DFT results

We ran PET-OMat-S (machine-learned potential) on the (100) surface of CeFeCoP2 (I-4m2) (7.5 Å film) and found that its surface energy γ is 1.45 J m⁻². When the scandium indium nitride ScInN₂ (Pmmn) is calculated with PBEsol, the elastic-constant Debye temperature TD is 604.5 K.